First-principles data

GeS → Ge + S (gas phase)
functional: CCSD(T)//ωB97X-D3(BJ)
remark: not checked against measurements; an atom's spin-orbit lowering may be too small
BDE(0 K): 5.58 eV

Ru(0001), with a quarter layer of O in hcp hollows (2×2), 1.01 nm² cell
functional: rev-vdW-DF2//r2SCAN+rVV10
work function: 5.44 eV

nitrogen-doped 2H-WSe2 (P63/mmc) at a doping level of 5.0×10²⁰ atoms/cm³ (1.56% Se-site substitution), periodically doped bulk layered solid, neutral dopants, cell held at the pristine r2SCAN+rVV10 size and shape, no spin-orbit interaction
functional: LAK on r2SCAN+rVV10 geometries
remark: not checked against measurements; its carriers are neither clearly free nor bound
ΔE_C on doping (host-core aligned): 0.053 eV
retained spectral weight at the conduction band minimum (CBM): 94 %
N contribution to the conduction band minimum: 0.3 %
conduction band edge spin splitting (minority minus majority): 0.020 eV

third transition state in the aqueous cleavage of the Si-N bond of SiH(NH2)2-NHSiH3 (a cluster model of hydrogen-rich nitride or polysilazane) by OH⁻, 3 further explicit waters, etchant at 1 mol/L, associative path; at this point: Si-N breaks
functional: B3LYP-D4/C-PCM
Si–N distance to the leaving group: 2.500 Å
magnitude of the imaginary frequency ν‡: 125 cm⁻¹

Ca-doped tetragonal (P42/nmc) ZrO2 with Ca on 6.25% of cation sites and compensating vacancies on 3.12% of O sites, cell and ions relaxed to zero stress, single Zr30Ca2O62 SQS cell
functional: r2SCAN+rVV10
average Bader charge of Ca: 1.60 e
average Bader charge of Zr: 2.69 e
average Bader charge of O: -1.35 e

fluorinated wurtzite ZnO(10-10), with 11.9 F per nm², surface Zn atom (bonded to 3 O and F; 2.6 Å below the surface's top heavy atom; one of 4 alike)
functional: HSE06 ΔSCF on r2SCAN+rVV10 geometries
remark: its lab check passed, but had no case like this; the surface is metastable, as it has a lower form
zinc 2p3/2 core-electron binding energy shift (ΔCEBE) from the same level in the substrate: 0.02 eV

an O vacancy in amorphous Ga-Zn oxide (Ga:Zn = 1:1)
functional: DD-PBE0
remark: a learned potential made the glass; not checked against measurements
σ[ε(+2/0)], site-to-site: 0.44 eV
SD of the (+2/0) CTL over sites, with any downhill hop taken in both charge states: 0.36 eV
standard deviation over sites of the +2/0 transition level, both charges at one site: 0.36 eV

amorphous In-Ga-Zn-O (In:Ga:Zn = 1:1:2), random O atom, defect-free
functional: LAK with a full core hole on r2SCAN geometries
remark: such values missed their lab check; a learned potential made the glass
E_centroid (O K-edge XAS, 528–548 eV, 1 eV broadening, calibrated to expt. ZnO peak, avg. of the 3 sites bonded to 2 Ga + 1 Zn): 538.73 eV
E_centroid (O K-edge XAS, 528–548 eV, 1 eV broadening, calibrated to expt. ZnO peak, avg. of the 4 sites bonded to 1 Ga + 2 Zn): 538.44 eV
center of gravity of the O K-edge absorption from 528 to 548 eV (mean of the 6 sites coordinated to 1 In, 1 Ga and 1 Zn, with 1 eV broadening, energy scale calibrated to the measured ZnO peak): 538.47 eV
E_centroid (O K-edge XAS, 528–548 eV, 1 eV broadening, calibrated to expt. ZnO peak, avg. of the 5 sites bonded to 1 In + 3 Zn): 538.56 eV

InGaZnO4 (P2/m), nitrogen–hydrogen complex (N_O–H_i), Ga and Zn ordered in rows, charge 0, Cs symmetry, local vibrational mode: the 2nd highest of 3, a bend or wag of H across its bond to N
functional: PBEsol at r2SCAN's lattice
wave number within the harmonic approximation: 955 cm⁻¹

the reaction MoOI2* → MoOI* + I* on Mo(110) precovered with 10.7 O per nm², 1.12 nm² cell
functional: harmonic transition-state theory on r2SCAN+rVV10//rev-vdW-DF2
remark: the same calculation in rev-vdW-DF2 missed its lab check on clean surfaces' barriers; the layer rearranges into a higher form than its reference, and a lower one may exist; the layer has a lower arrangement that the search missed; the barrier may be too high, as the path starts above the reactants' lowest state; no saddle, and the path may rise further
log10 of the reverse reaction rate per site in s⁻¹ at unit coverages and 300 °C: -10.3

a-Ga-Zn-O (cation ratio Ga:Zn = 5:1), O atom (bonded to 3 Ga and 1 Zn; to 2 Ga and 1 Zn without the defect; 2.50 Å from the defect) at interstitial H (charge -1; as H on metal; nearest metals Ga at 1.7 Å, Ga at 2.0 Å, Ga at 2.5 Å, Zn at 2.9 Å and Ga at 3.1 Å)
functional: HSE06 on r2SCAN geometries
remark: such values missed their lab check; a learned potential made the glass; usually not the lowest form at this charge
oxygen-17 quadrupolar coupling C_Q: 3.71 MHz

TiN(111), with a full layer of NH in the places of the next N, etch step *Ti + *NH2 + HF(g) → *Ti-F + NH3(g) (HF turning NH2 into NH3; once the site has reacted with 1 HF), lateral cell area of 0.93 nm²
functional: RPBE//r2SCAN+rVV10
remark: not checked against measurements
activation energy from the adsorbed state: 0.37 eV
E_TS relative to the separated reactants: 0.12 eV
E_a,rev (from the adsorbed products): 0.33 eV

fourth transition state in the aqueous cleavage of the Si-O bond of Si(OSiH3)(OH)F-OSiH3 (a cluster model of SiO2) by water (helped by H3PO4), 3 further explicit waters, etchant at 1 mol/L, associative path; at this point: Si-O breaks
functional: B3LYP-D4/C-PCM
Si–O distance to the leaving group: 2.235 Å
magnitude of the imaginary frequency ν‡: 123 cm⁻¹

the gas-phase dissociation BMe(OiPr) → BMe + OiPr
functional: ωB97M-V//ωB97X-D3(BJ)
remark: not checked against measurements
BDE(0 K): 4.63 eV

CH3C(CH3)N(ads) on NiAl(110) with Al/Ni termination
functional: optB88-vdW//rev-vdW-DF2
remark: the same calculation in rev-vdW-DF2 missed its lab check
formation energy taking CH4(g), NH3(g) and H2(g) as reference states: 1.94 eV

water attack on cluster-modeled GaAs (Ga(OH)2(H2O)-AsH2) with Ga-As bond rupture in aqueous solution, model with 3 extra explicit waters, bond hydrolysis in pure water
functional: LC-ωPBE-D3(BJ)/SMD//B3LYP-D4
remark: this method missed its lab check; rough, as its top isn't a saddle; the metal has fewer neighbors than in many solids, so may react far more easily than its film; the metal may hold too few waters; ωB97M-V's barriers on metals are below measured ones
free energy of activation ΔG_act (25 °C, max. rise from reactants or any prior minimum): 89.6 kJ/mol
decadic logarithm of the Eyring–Polanyi rate per bond in s⁻¹ at 25 °C in neat water: -2.9